We ran scalar-relativistic CCSD(T) on a neutral Mg atom interacting with a neutral Au atom in vacuum (most stable electronic state found, E = 0 for the dissociated atoms) (remark: not checked against measurements) and found that its interaction energy (0.6 Å apart) is 784.4 eV, its interaction energy (0.7 Å apart) is 464.6 eV, its interaction energy (0.8 Å apart) is 288.0 eV, its interaction energy (0.9 Å apart) is 183.7 eV, its interaction energy (1 Å apart) is 119.3 eV and its interaction energy (1.1 Å apart) is 77.17 eV. We ran scalar-relativistic MP2 on a neutral Na atom interacting with a neutral Au atom in vacuum (most stable electronic state found, E = 0 for the dissociated atoms) (remark: not checked against measurements) and found that its interaction energy (2 Å apart) is -1.032 eV and its interaction energy (2.2 Å apart) is -2.105 eV. We ran scalar-relativistic LDA on a neutral Sc atom interacting with a neutral In atom in vacuum (most stable electronic state found, E = 0 for the dissociated atoms) (remark: not checked against measurements; the basis may hold a barely bound electron too tightly) and found that its interaction energy (0.25 Å apart) is 10549.2 eV. We ran scalar-relativistic ωB97M-V on an isolated pair of neutral P and Cu atoms (lowest electronic state found, relative to the separate atoms) (remark: not checked against measurements) and found that its interaction energy (1.8 Å apart) is -1.371 eV and its interaction energy (2 Å apart) is -2.184 eV. When a neutral As atom interacting with a neutral Ag atom in vacuum (most stable electronic state found, E = 0 for the dissociated atoms) is calculated with scalar-relativistic r2SCAN (remark: not checked against measurements; the basis may hold a barely bound electron too tightly), the interaction energy (0.35 Å apart) is 6382.8 eV. We ran scalar-relativistic MP2 on an isolated pair of neutral Cr and W atoms (lowest electronic state found, relative to the separate atoms) (remark: not checked against measurements; lacks spin-orbit coupling, which matters here; less sure, as one determinant describes the pair poorly; far from CCSD(T), as second order isn't enough) and found that its interaction energy (1.2 Å apart) is 32.56 eV, its interaction energy (1.3 Å apart) is 13.32 eV and its interaction energy (1.6 Å apart) is -11.01 eV. When an isolated pair of neutral Hf and Os atoms (lowest electronic state found, relative to the separate atoms) is calculated with scalar-relativistic Hartree-Fock (remark: not checked against measurements), the interaction energy (0.45 Å apart) is 7245.5 eV, the interaction energy (0.5 Å apart) is 5087.2 eV, the interaction energy (0.6 Å apart) is 2571.6 eV, the interaction energy (0.7 Å apart) is 1383.7 eV, the interaction energy (0.8 Å apart) is 780.6 eV and the interaction energy (0.9 Å apart) is 452.1 eV. When a neutral Co atom interacting with a neutral Mo atom in vacuum (most stable electronic state found, E = 0 for the dissociated atoms) is calculated with scalar-relativistic MP2 (remark: not checked against measurements), the interaction energy (0.7 Å apart) is 533.4 eV, the interaction energy (0.8 Å apart) is 295.5 eV, the interaction energy (0.9 Å apart) is 169.7 eV, the interaction energy (1 Å apart) is 98.48 eV and the interaction energy (1.1 Å apart) is 56.20 eV.